DFT results

When an Ta atom inserted into amorphous Si2N2O (EF halfway between the valence and conduction band edges) is calculated with r2SCAN+rVV10 on r2SCAN geometries (remark: not checked against measurements; a learned potential made the glass; the guest binds to a flaw of the glass in some cells), the most stable charge state is 1 e. When HI* → H* + I* on PF3-precovered Rh(111) (3.0 PF3/nm²) (A = 1.01 nm²) is calculated with r2SCAN+rVV10//rev-vdW-DF2 (remark: not checked against measurements; the slab's lower magnetic state isn't used), the reaction energy (each species adsorbed separately) is -2.09 eV. When polar orthorhombic (Pca21) Hf0.5Zr0.5O2 with Ba on 3.12% of the cation sites and compensating vacancies on 1.56% of the O sites ((001) layer under equibiaxial strain of 0%, one Zr16Hf15BaO63 special quasi-random cell, domain-wall-free switching with interchange of spacer and polar sublayers) is calculated with r2SCAN+rVV10, the mean travel of the anions relative to the cations is 0.536 Å and the effective charge of an anion over its travel is -1.96 e. When a C atom (bonded to 3 F and C; one of 2 alike) of intact adsorbed hexafluoroacetylacetone (enol) on fluorinated monoclinic HfO2(-111), with 18.3 F per nm² (coverage 0.76 per nm²) is calculated with PBEsol ΔSCF on r2SCAN+rVV10 geometries (remark: not checked against measurements; the surface is metastable, as it has a lower form; a bond of the surface opens), the core-level C 1s binding-energy shift (relative to C bonded to 3 F and C in gaseous Hhfac, a mean over 2 such atoms) is -0.33 eV. When hydrogen incorporated on the tellurium sublattice in zinc telluride (No. 216) (relaxed off-site H, interstitial–vacancy-like configuration, defect charge +1) is calculated with PBEsol, the on-site force constant of H (softest direction) is 1.1 eV/Å², the on-site force constant of H (intermediate direction) is 1.9 eV/Å² and the on-site force constant of H (stiffest direction) is 4.9 eV/Å². We ran harmonic transition-state theory on RPBE//rev-vdW-DF2 on the reaction Ti(CH3)Cl3* → TiCl3* + CH3* on Al-terminated γ-TiAl(110) precovered with 17.5 Al per nm² (A = 1.37 nm²) (remark: the path may rise further; only an estimate, as no saddle converged; may be too fast, as any rise to the separated fragments isn't counted) and found that its log10 of the reaction probability per collision from the gas (300 °C) is -7.1. When antipolar ZrO2 (orthorhombic, Pbca, No. 61) with cation-site occupancies of 6.25% Al and 3.12% Si and a compensating O-site vacancy fraction of 1.56% (zero external stress, random alloy modelled by one Zr29Al2SiO63 SQS) is calculated with r2SCAN+rVV10, the mean Bader charge of Al is 2.60 e, the mean Bader charge of Zr is 2.69 e, the mean Bader charge of Si is 3.30 e and the mean Bader charge of O is -1.37 e. We ran RPBE on H diffusion along the coincidence interface of Cu(111) with Ta-terminated trigonal Ta2N(0001) (domain-matched at 13:9 surface unit cells, 13.9° twist, Ta2N carrying strains of -1.2% and -1.2%) (remark: the same calculation in r2SCAN missed its lab check; an idealized interface) and found that its migration barrier of the interstitial H (along [-101]) is 0.49 eV and its migration barrier of the interstitial H (along [1-21]) is 0.49 eV. We ran r2SCAN + transition-state theory with a kT/h prefactor on an N vacancy near the pseudomorphic Al0.25Ga0.75N/GaN(0001) interface (1.6 Å into the GaN from interface 1, the Ga face, (0001), of GaN against Al0.25Ga0.75N, total charge +2, reaction: H in the N vacancy → the vacancy + H on a nearby anion) (remark: one path at one site in one model; not checked against measurements) and found that its log10 of the zero-point-corrected forward rate per second (at 125 °C) is -16.1, its log10 of the zero-point-corrected forward rate per second (at 400 °C) is -4.0, its log10 of the zero-point-corrected reverse rate per second (at 125 °C) is 3.8 and its log10 of the zero-point-corrected reverse rate per second (at 400 °C) is 7.7. We ran LDA on r2SCAN+rVV10 geometries on a short-circuited ZrN(111)/ZnO(0001)/ZrN(111) capacitor with a wurtzite film and N-terminated electrodes (tFE = 8 cation layers, ZrN (rock salt) strained to the FE, abrupt interfaces, single domain) (remark: not checked against measurements; carriers spilled into the film in r2SCAN+rVV10, so barriers and fields reflect a pinned band edge, not the interface) and found that its out-of-plane electric field in the film (negative if it opposes the polarization) is -6.6 MV/cm. We ran ωB97X-D3(BJ) on the gas-phase oxygen atom transfer reaction Pt(CH3)2(CO)2 + N2O → PtO(CH3)2(CO)2 + N2 (remark: a species has a lower, rearranged form) and found that its reaction entropy at 298 K and 1 bar is 4.9 J/(mol K) and its zero-point contribution to the reaction enthalpy is -6.7 kJ/mol. We ran r2SCAN-D4/SMD//B3LYP-D4 on Si-H bond oxidation by H2O2 with HCl in aqueous solution, SiH2(GeH3)-H cluster model of SiGe (3 extra explicit H2O, preassociated etchant at 1 mol/L, concerted oxidation) (remark: this method missed its lab check) and found that its Gibbs energy of the reactant complex relative to the separated reactants (25 °C) is 30.4 kJ/mol, its Gibbs energy of the transition state relative to the separated reactants (Si-O forms, H-O forms, Si-H breaks, O-O breaks and H transfer, 25 °C) is 86.1 kJ/mol and its Gibbs energy of the product complex relative to the separated reactants (25 °C) is -402.3 kJ/mol.